Simulation summary

According to GGA-PBEsol, monoclinic C<sub>2</sub>CrMoSe<sub>2</sub> (P2/m) has an average nearest-neighbor distance at the 12-coordinate Se site of 2.859 angstrom.